Simulation summary

Crystal, Symmetry, Theory, Remark, BaPdAgZn–BaPdLiZn mixing energy (R3m endmembers as reference) [meV/atom]
Ba2Pd2LiAgZn2, "Pm, monoclinic", LDA, doubtful: it includes the strain energy of another functional's geometry, -6.996